First-principles data

[r2SCAN] monoclinic HfO2 (P21/c), In on Hf's site next to interstitial Li, charge 0: average Bader charge of 3 O atoms 1.8 Å from the defect center = -1.34 e, O Bader charge (one atom, 2.4 Å from the defect center) = -1.34 e, O Bader charge (one atom, 2.8 Å from the defect center) = -1.35 e, average Bader charge of 2 O atoms 2.9 Å from the defect center = -1.31 e, O Bader charge (one atom, 3.0 Å from the defect center) = -1.33 e, Hf Bader charge (one atom, 3.0 Å from the defect center) = 2.64 e